Simulation summary

Task: estimate the rev-vdW-DF2 on r2SCAN+rVV10 geometries result for one NH3 molecule in organosilicate glass (SiCOH) with one methyl group to each Si (modelled as Si22C22O33H66) (at one cell's bottleneck, centred 1.61 Å from the nearest atom of the undisturbed glass, closest contact H to H 1.97 Å) (remark: not checked against measurements; the glass is a bond-switching model; one of the path's saddles is unconfirmed, so the barrier may be too low; a lower path may be missing; the top is approximate, as no saddle converged).
Answer: percolation barrier for permeation through the glass, measured from the free gas 0.05 eV and Ea for diffusion (highest transition state on the easiest route through the glass vs. the most stable site) 0.43 eV

Task: estimate the PBE0-D3(BJ) on r2SCAN+rVV10 geometries result for one H2O molecule in non-crystalline SiCN hydrogenated to 39 at.% H (cell formula Si36N22C28H54) (bottleneck of one supercell, Si13C10N3 ring, centered 1.92 Å from the nearest atom of the pristine host, shortest guest–host distance 1.95 Å for H···H) (remark: not checked against measurements; the glass is a bond-switching model; for the intact gas, which may also react with the glass).
Answer: percolation barrier for permeation through the glass, measured from the free gas 0.18 eV and Ea for diffusion (highest transition state on the easiest route through the glass vs. the most stable site) 0.72 eV

Task: estimate the PBE0-D3(BJ) on r2SCAN+rVV10 geometries result for one CO molecule in amorphous Si4O5N2 (at one cell's bottleneck, in a ring of 7 Si, 3 N and 4 O atoms, centred 2.12 Å from the nearest atom of the undisturbed glass, closest contact C to O 2.42 Å) (remark: not checked against measurements; a learned potential made the glass; for the intact gas, which may also react with the glass).
Answer: percolation barrier for permeation through the glass, measured from the free gas 2.04 eV and Ea for diffusion (highest transition state on the easiest route through the glass vs. the most stable site) 2.18 eV

Task: estimate the r2SCAN+rVV10 result for one HCl molecule in non-crystalline SiO2 with 1 mol of OH per 6 mol of Si (simulation cell Si36O75H6) (at the migration bottleneck of one glass model, inside a ring with 10 Si and 10 O members, centred 0.68 Å from the nearest atom before gas insertion, tightest contact 1.56 Å from guest H to host O) (remark: not checked against measurements; the glass is a bond-switching model; the top is approximate, as no saddle converged).
Answer: percolation barrier for permeation through the glass, measured from the free gas 1.64 eV, Ea for diffusion (highest transition state on the easiest route through the glass vs. the most stable site) 2.07 eV and zero-point vibrational energy correction to the permeation barrier height 0.07 eV

Task: estimate the PBE0-D3(BJ) on r2SCAN+rVV10 geometries result for one N2 molecule in porous organosilica glass (SiCOH) with Me/Si = 2/3 (simulation cell: Si27C18O45H54) (diffusion bottleneck in a single cell, its center 2.82 Å from the closest atom of the guest-free glass, closest contact d(N–H) = 2.87 Å) (remark: not checked against measurements; the glass is a bond-switching model; a lower path may be missing; the top is approximate, as no saddle converged).
Answer: percolation barrier for permeation through the glass, measured from the free gas -0.13 eV and Ea for diffusion (highest transition state on the easiest route through the glass vs. the most stable site) 0.08 eV

Q: What does r2SCAN on r2SCAN+rVV10 geometries give for one NH3 molecule in non-crystalline SiO2 (at the migration bottleneck of one glass model, inside a ring with 9 Si and 9 O members, centred 2.17 Å from the nearest atom before gas insertion, tightest contact 2.05 Å from guest H to host O) (remark: not checked against measurements; a learned potential made the glass)?
A: The percolation barrier for permeation through the glass, measured from the free gas is 0.46 eV and the Ea for diffusion (highest transition state on the easiest route through the glass vs. the most stable site) is 0.75 eV.

Q: What does PBE0-D3(BJ) on r2SCAN+rVV10 geometries give for one CO molecule in non-crystalline SiCN hydrogenated to 21 at.% H (cell formula Si46N32C26H28) (site: bottleneck of one cell, ring atoms: 11 Si, 7 C, 4 N, center to nearest atom of undisturbed glass: 1.87 Å, closest contact: O–H 2.07 Å) (remark: not checked against measurements; the glass is a bond-switching model; for the intact gas, which may also react with the glass)?
A: The percolation barrier for permeation through the glass, measured from the free gas is 0.44 eV.

Q: What does r2SCAN on r2SCAN+rVV10 geometries give for one triplet O2 molecule in organosilicate glass (SiCOH) with 25% of its bridges as Si-CH2-Si (Si32C16O48H32 model) (at the critical doorway of a single cell, a ring made of 7 Si and 7 O, centred 2.43 Å from the nearest atom in the unperturbed glass structure, O–O closest approach of 2.67 Å) (remark: not checked against measurements; the glass is a bond-switching model; the search can miss sites where the gas takes an electron or reacts)?
A: The percolation barrier for permeation through the glass, measured from the free gas is 0.41 eV and the Ea for diffusion (highest transition state on the easiest route through the glass vs. the most stable site) is 0.46 eV.

Task: estimate the r2SCAN+rVV10 result for one Xe atom in amorphous SiC:H dielectric whose H atomic fraction is 42% (represented by Si40C44H60) (diffusion bottleneck in a single cell, its center 1.59 Å from the closest atom of the guest-free glass, closest contact d(Xe–H) = 2.15 Å) (remark: not checked against measurements; the glass is a bond-switching model).
Answer: percolation barrier for permeation through the glass, measured from the free gas 2.96 eV, Ea for diffusion (highest transition state on the easiest route through the glass vs. the most stable site) 2.36 eV and zero-point vibrational energy correction to the permeation barrier height 0.02 eV

Q: What does rev-vdW-DF2 on r2SCAN+rVV10 geometries give for one Ne atom in organosilicate glass (SiCOH) with one methyl group to three Si (modelled as Si30C10O55H30) (remark: not checked against measurements; the glass is a bond-switching model)?
A: The overall permeation barrier along the optimal minimum-energy path (MEP) through the glass, referenced to the isolated gas species (5-cell median) is 0.21 eV and the overall diffusion barrier along the optimal minimum-energy path (MEP) through the glass, referenced to the lowest-energy site (5-cell median) is 0.31 eV.

Q: What does r2SCAN on r2SCAN+rVV10 geometries give for one CH4 molecule in H-containing amorphous SiBCN (8 at.% H, simulated as Si28B24N54C8H10) (bottleneck of one supercell, Si8B3N11 ring, centered 1.61 Å from the nearest atom of the pristine host, shortest guest–host distance 1.89 Å for H···H) (remark: not checked against measurements; the glass is a bond-switching model; for the intact gas, which may also react with the glass)?
A: The percolation barrier for permeation through the glass, measured from the free gas is 2.26 eV.

Q: What does PBE0-D3(BJ) on r2SCAN+rVV10 geometries give for one H2 molecule in a-Si:H with C_H = 10 at.% (simulation cell: H12Si108) (remark: not checked against measurements; a learned potential made the glass; for the intact gas, which may also react with the glass; in some cells the gas only turns or shifts at the saddle, or the barrier is only a lower bound for its path)?
A: The overall permeation barrier along the optimal minimum-energy path (MEP) through the glass, referenced to the isolated gas species (5-cell median) is 1.28 eV and the overall diffusion barrier along the optimal minimum-energy path (MEP) through the glass, referenced to the lowest-energy site (5-cell median) is 1.04 eV.

Q: What does PBE0-D3(BJ) on r2SCAN+rVV10 geometries give for one H2 molecule in non-crystalline ZrO2 (at the migration bottleneck of one glass model, inside a ring with 4 Zr and 4 O members, centred 0.8 Å from the nearest atom before gas insertion, tightest contact 1.92 Å from guest H to host O) (remark: not checked against measurements; a learned potential made the glass; bonds of the glass change; for the intact gas, which may also react with the glass)?
A: The percolation barrier for permeation through the glass, measured from the free gas is 1.98 eV and the Ea for diffusion (highest transition state on the easiest route through the glass vs. the most stable site) is 1.99 eV.

Task: estimate the r2SCAN+rVV10 result for one H2 molecule in trigonally bonded (sp²) a-BN (at the migration bottleneck of one glass model, inside a ring with 9 B and 9 N members, centred 2.15 Å from the nearest atom before gas insertion, tightest contact 1.96 Å from guest H to host N) (remark: not checked against measurements; the glass is a bond-switching model; for the intact gas, which may also react with the glass).
Answer: percolation barrier for permeation through the glass, measured from the free gas 0.46 eV, Ea for diffusion (highest transition state on the easiest route through the glass vs. the most stable site) 0.62 eV and zero-point vibrational energy correction to the permeation barrier height 0.12 eV

Task: estimate the r2SCAN+rVV10 result for one Kr atom in non-crystalline Si2N2O (bottleneck in one glass model, ring made of 5 Si, 4 N and 1 O atoms, centred 2.04 Å from the nearest unperturbed host atom, closest guest–host contact Kr–Si at 2.46 Å) (remark: not checked against measurements; a learned potential made the glass).
Answer: percolation barrier for permeation through the glass, measured from the free gas 6.58 eV, Ea for diffusion (highest transition state on the easiest route through the glass vs. the most stable site) 5.62 eV and zero-point vibrational energy correction to the permeation barrier height 0.03 eV

Task: estimate the r2SCAN on r2SCAN+rVV10 geometries result for one triplet O2 molecule in amorphous Si44N62H26 (a model of SiN:H at 20 at.% H concentration) (remark: not checked against measurements; the glass is a bond-switching model; the search can miss sites where the gas takes an electron or reacts; for the intact gas, which may also react with the glass; may be too low, as a cell with no path isn't counted; in some cells the gas is partly an ion, which semilocal DFT favours, or some of the gas's spin passes to the glass).
Answer: overall permeation barrier along the optimal minimum-energy path (MEP) through the glass, referenced to the isolated gas species (4-cell median) 2.15 eV and overall diffusion barrier along the optimal minimum-energy path (MEP) through the glass, referenced to the lowest-energy site (4-cell median) 1.84 eV

Task: estimate the PBE0-D3(BJ) on r2SCAN+rVV10 geometries result for one H2O molecule in hydrogenated amorphous carbon (a-C:H) with 36% H (modelled as C96H54) (at one cell's bottleneck, in a ring of 24 C atoms, centred 1.65 Å from the nearest atom of the undisturbed glass, closest contact H to C 1.77 Å) (remark: not checked against measurements; the glass is a bond-switching model; for the intact gas, which may also react with the glass).
Answer: percolation barrier for permeation through the glass, measured from the free gas 0.59 eV and Ea for diffusion (highest transition state on the easiest route through the glass vs. the most stable site) 1.08 eV

Q: What does r2SCAN on r2SCAN+rVV10 geometries give for one triplet O2 molecule in amorphous fluorinated silicon oxide (SiOF) with 7 at.% fluorine (simulation cell Si36F8O68) (at the critical doorway of a single cell, a ring made of 7 Si and 7 O, centred 2.06 Å from the nearest atom in the unperturbed glass structure, O–O closest approach of 2.57 Å) (remark: not checked against measurements; the glass is a bond-switching model; the search can miss sites where the gas takes an electron or reacts)?
A: The percolation barrier for permeation through the glass, measured from the free gas is 0.59 eV and the Ea for diffusion (highest transition state on the easiest route through the glass vs. the most stable site) is 0.71 eV.

Q: What does r2SCAN+rVV10 give for one He atom in non-crystalline Al2O3 (at the migration bottleneck of one glass model, inside a ring with 6 Al and 6 O members, centred 1.7 Å from the nearest atom before gas insertion, tightest contact 2.06 Å from guest He to host O) (remark: not checked against measurements; a learned potential made the glass)?
A: The percolation barrier for permeation through the glass, measured from the free gas is 1.40 eV, the Ea for diffusion (highest transition state on the easiest route through the glass vs. the most stable site) is 1.17 eV and the zero-point vibrational energy correction to the permeation barrier height is 0.08 eV.

Task: estimate the rev-vdW-DF2 on r2SCAN+rVV10 geometries result for one Ne atom in non-crystalline Nb2O5 (at the migration bottleneck of one glass model, inside a ring with 5 Nb and 5 O members, centred 2.02 Å from the nearest atom before gas insertion, tightest contact 2.32 Å from guest Ne to host O) (remark: not checked against measurements; a learned potential made the glass; the top is approximate, as no saddle converged).
Answer: percolation barrier for permeation through the glass, measured from the free gas 1.22 eV and Ea for diffusion (highest transition state on the easiest route through the glass vs. the most stable site) 1.20 eV

Q: What does rev-vdW-DF2 on r2SCAN+rVV10 geometries give for one H2O molecule in amorphous Ga2O3 (at one cell's bottleneck, centred 1.86 Å from the nearest atom of the undisturbed glass, closest contact H to O 1.37 Å) (remark: not checked against measurements; a learned potential made the glass; for the intact gas, which may also react with the glass; the gas reacts beyond the saddle; one of the path's saddles is unconfirmed, so the barrier may be too low)?
A: The percolation barrier for permeation through the glass, measured from the free gas is 2.38 eV.

Q: What does rev-vdW-DF2 on r2SCAN+rVV10 geometries give for one Ne atom in amorphous Si-O-C network in which 9% of the atoms are C and none are H (model stoichiometry Si42C10O64) (diffusion bottleneck of a single cell, in an Si6C1O5 ring, centered 1.73 Å from the closest atom of the guest-free glass, closest contact d(Ne–O) = 2.27 Å) (remark: not checked against measurements; the glass is a bond-switching model)?
A: The percolation barrier for permeation through the glass, measured from the free gas is 1.31 eV and the Ea for diffusion (highest transition state on the easiest route through the glass vs. the most stable site) is 1.42 eV.

Task: estimate the rev-vdW-DF2 on r2SCAN+rVV10 geometries result for one Cl2 molecule in borophosphosilicate glass with three B and two P to 14 Si (modelled as Si28B6P4O75) (at one cell's bottleneck, in a ring of 7 Si, 3 B, 1 P and 11 O atoms, centred 1.73 Å from the nearest atom of the undisturbed glass, closest contact Cl to B 2.62 Å) (remark: not checked against measurements; the glass is a bond-switching model; bonds of the glass change).
Answer: percolation barrier for permeation through the glass, measured from the free gas 1.77 eV and Ea for diffusion (highest transition state on the easiest route through the glass vs. the most stable site) 2.17 eV

Q: What does r2SCAN+rVV10 give for one Kr atom in Si32P4O74 model of phosphosilicate glass with one phosphorus atom per eight silicon atoms (remark: not checked against measurements; the glass is a bond-switching model; in some cells the gas only turns or shifts at the saddle, or counted from a lower form of the glass)?
A: The overall permeation barrier along the optimal minimum-energy path (MEP) through the glass, referenced to the isolated gas species (5-cell median) is 1.50 eV, the ZPE-corrected permeation barrier (highest point on the lowest-barrier path through the glass, relative to the free gas, median of 5 cells) is 1.51 eV, the overall diffusion barrier along the optimal minimum-energy path (MEP) through the glass, referenced to the lowest-energy site (5-cell median) is 1.70 eV and the migration energy Em including zero-point energy (highest point of the easiest path across the glass, relative to the most stable site, 5-cell median) is 1.71 eV.

Task: estimate the r2SCAN+rVV10 result for one He atom in amorphous Al2SiO5 (at one cell's bottleneck, in a ring of 3 Al, 3 Si and 6 O atoms, centred 1.71 Å from the nearest atom of the undisturbed glass, closest contact He to O 2.24 Å) (remark: not checked against measurements; a learned potential made the glass).
Answer: percolation barrier for permeation through the glass, measured from the free gas 0.70 eV, Ea for diffusion (highest transition state on the easiest route through the glass vs. the most stable site) 0.68 eV and zero-point vibrational energy correction to the permeation barrier height 0.06 eV

Task: estimate the r2SCAN on r2SCAN+rVV10 geometries result for one NO molecule in H-containing amorphous SiOCN (11 at.% H, simulated as Si40O40N18C10H14) (remark: not checked against measurements; the glass is a bond-switching model; the search can miss sites where the gas takes an electron or reacts; in some cells the top is approximate, as no saddle converged, or the gas only turns or shifts at the saddle).
Answer: overall permeation barrier along the optimal minimum-energy path (MEP) through the glass, referenced to the isolated gas species (5-cell median) 0.66 eV and overall diffusion barrier along the optimal minimum-energy path (MEP) through the glass, referenced to the lowest-energy site (5-cell median) 0.81 eV

Q: What does rev-vdW-DF2 on r2SCAN+rVV10 geometries give for one Ar atom in non-crystalline AlN (diffusion bottleneck in one simulation cell, ring of 5 Al + 5 N, center 1.44 Å from the nearest unperturbed host atom, closest contact d(Ar–Al) = 2.21 Å) (remark: not checked against measurements; a learned potential made the glass; bonds of the glass change; a lower path may be missing)?
A: The percolation barrier for permeation through the glass, measured from the free gas is 8.24 eV and the Ea for diffusion (highest transition state on the easiest route through the glass vs. the most stable site) is 4.84 eV.